{"formula": "K2SnBr6", "sg": "P21/c", "case": "-1.5% biaxial strain in the (001) plane, other dimensions held", "xc": "vdW-DF-C09", "remark": "doubtful", "mh* (harmonic average over directions) [m_0]": 3.247}
{"formula": "CsCu2Cl3", "sg": "Cmcm", "case": "+4.5% biaxial strain in the (001) plane", "xc": "GLLB-SC", "mh* (harmonic average over directions) [m_0]": 3.713}
{"formula": "GeSiN2O", "sg": "#8", "case": "ε_biax = -0.5% in the (001) plane", "xc": "LDA", "remark": "doubtful", "mh* (harmonic average over directions) [m_0]": 3.249}
{"formula": "TeF4", "sg": "#19", "case": "under +4.5% shear between [001] and [010]", "xc": "PBEsol+D3(BJ)", "mh* (harmonic average over directions) [m_0]": 0.710}
{"formula": "Sr2HfSnO6", "sg": "P4/mbm", "xc": "PBEsol", "remark": "doubtful", "mh* (harmonic average over directions) [m_0]": 2.242}
{"formula": "HfSnO3", "sg": "#148", "case": "ε_biax = +3% in the (0001) plane", "xc": "LDA", "remark": "doubtful: it relaxed to a cell whose proportions differ from the given one's by over 8%", "mh* (harmonic average over directions) [m_0]": 0.729, "total energy per atom referenced to zero strain [meV atom⁻¹]": 17.26, "direction-averaged in-plane stress σip (positive for tension) [GPa]": 5.770}
{"formula": "NaCl-type RbBr", "case": "ε_biax = +3% in the (110) plane, all other strains zero", "xc": "PBEsol", "mh* (harmonic average over directions) [m_0]": 1.510, "total energy per atom referenced to zero strain [meV atom⁻¹]": 4.127, "direction-averaged in-plane stress σip (positive for tension) [GPa]": 0.865}
{"formula": "SnTiPb2O6", "sg": "#107", "case": "ε_biax = -0.8% in the (001) plane", "xc": "LDA", "mh* (harmonic average over directions) [m_0]": 0.567}
{"formula": "AlGaIn2S6", "sg": "#146", "xc": "PBEsol+D3(BJ)", "mh* (harmonic average over directions) [m_0]": 0.633}
{"formula": "TaLa3O7", "sg": "#20", "xc": "PBEsol", "mh* (harmonic average over directions) [m_0]": 1.832}
{"formula": "WSnO5", "sg": "#26", "xc": "PBEsol", "mh* (harmonic average over directions) [m_0]": 4.437}
{"formula": "BaFCl", "sg": "P4/nmm", "xc": "PBEsol", "mh* (harmonic average over directions) [m_0]": 1.409}
{"formula": "InScY2N4", "sg": "#160", "case": "ε_biax = -1.2% in the (0001) plane", "xc": "PBE", "mh* (harmonic average over directions) [m_0]": 0.437, "total energy per atom referenced to zero strain [meV atom⁻¹]": 4.857, "direction-averaged in-plane stress σip (positive for tension) [GPa]": -4.729}
{"formula": "Zn3Sn2MgSe6", "sg": "#157", "xc": "PBE", "remark": "doubtful: the gap is so narrow that the bands may be inverted", "mh* (harmonic average over directions) [m_0]": 0.415}
{"formula": "Mo3S5Te", "case": "free-standing 2D crystal", "xc": "GFN1-xTB (tight binding)", "mh* (harmonic average over directions) [m_0]": 1.532}
{"formula": "Zr3La4O12", "sg": "#148", "case": "ε_biax = +1% in the (0001) plane, all other strains zero", "xc": "SCAN", "mh* (harmonic average over directions) [m_0]": 1.152}
{"formula": "SnSi3O8", "sg": "#160", "xc": "optB86b-vdW", "mh* (harmonic average over directions) [m_0]": 2.198}
{"formula": "B-Ta2O5", "case": "external pressure of 4 GPa", "xc": "PBEsol", "remark": "doubtful", "mh* (harmonic average over directions) [m_0]": 4.828}
{"formula": "ZrHfPb2O6", "sg": "#99", "case": "ε_biax = +2% in the (100) plane", "xc": "mBJ", "remark": "doubtful", "mh* (harmonic average over directions) [m_0]": 0.768}
{"formula": "α-Si3N4", "case": "ε_biax = +2.4% in the (10-10) plane", "xc": "GFN1-xTB (tight binding)", "remark": "doubtful", "mh* (harmonic average over directions) [m_0]": 3.344}
{"formula": "NaAlTe2", "sg": "I4/mcm", "case": "+3% uniaxial strain along [100]", "xc": "PBE+D4", "remark": "doubtful", "mh* (harmonic average over directions) [m_0]": 0.662}
{"formula": "Mn2STe", "sg": "#6", "case": "uniaxial [100] strain of -0.75%", "xc": "r2SCAN+rVV10", "mh* (harmonic average over directions) [m_0]": 1.161, "maximum site-projected spin moment [μ_B]": 4.071}
{"formula": "TlAgTe", "sg": "#62", "xc": "PBE", "remark": "doubtful", "mh* (harmonic average over directions) [m_0]": 0.559}
{"formula": "Hf3PbBa2O9", "sg": "#123", "xc": "PBE", "remark": "doubtful", "mh* (harmonic average over directions) [m_0]": 1.633}